First-principles data

- V [#229], body-centred cubic before optimization: r2SCAN cell length a 2.987 Å, D_calc 6.351 g/cm^3, mean nearest-neighbour (NN) spacing 2.586 Å, minimum distance from V to any other atom 2.586 Å [lab value: a = 3.027 Å (bcc, 293 K), density = 6.11 g/cm³ (bcc)]
- SiV [#198]: LDA volume 12.7 Å³ per atom
- Al₃As₆PSb₄ [#160]: TM N(E) within ~0.4 eV of EF 0.169 states/eV per atom
- Sn3Pb3Si2 [P3m1]: r2SCAN N(E) within ~0.2 eV of EF 0.194 states/eV per atom
- LuNSc₂ [#166]: r2SCAN (remark: doubtful) ρab (phonon-limited, 300 K) 215.7 uOhm cm, c-axis resistivity due to electron-phonon scattering at 300 K 167.8 uOhm cm, electron-phonon coupling constant λ 2.198, electron mean free path (EMFP) at 300 K 1.079 nm
- Cu₂GaInSe₂Te₂ [#5], (001)-plane biaxial strain: +3%, cell clamped out of plane: r2SCAN calculated band gap Eg 0.15 eV
- Br₃Cs₅FH [#8]: PBEsol calculated band gap Eg 3.04 eV
- As₂BRb₃ [#15], sheared by +1.8% between the [001] and [010] axes: PBEsol energy difference ΔE with respect to the unstrained lattice 0.245 meV per atom, stress in shear 0.130 GPa
- MgHg2Cd2S5 [Imm2]: HSE06 calculated band gap Eg 1.53 eV
- Ag₂P₄Sn₂Sr₃ [#164]: r2SCAN (remark: without LO-TO splitting) maximum zone-center phonon frequency (no LO-TO splitting) 291 1/cm
- NiPPd [#189]: r2SCAN enthalpy of formation -0.29 eV/atom
- Mg₂O₃Zn [#129], [100] axis strained uniaxially by +3%: PET-OMat-S (machine-learned potential) average lattice thermal conductivity at 300 K 7.248 W/m·K, lattice thermal conductivity perpendicular to the c axis at 300 K 7.835 W/m·K, c-axis lattice thermal conductivity at 300 K 6.075 W/m·K, mean κ_lat of the monoisotopic crystal at T = 300 K 7.358 W/m·K
- CaSbSr [#139], under an applied pressure of 8 GPa: r2SCAN volume 29.3 Å³ per atom
- BiCa₄ISSe [#119]: PBEsol calculated band gap Eg 0.95 eV
- Cd₂HgSSe₃Zn [#25]: PET-MAD-S 1.6 (machine-learned potential) minimum optical phonon frequency ω_min at the Γ point (imaginary modes negative) 24.28 1/cm
- CsFI [#139]: PET-MAD-S 1.6 (machine-learned potential) volume 34.4 Å³ per atom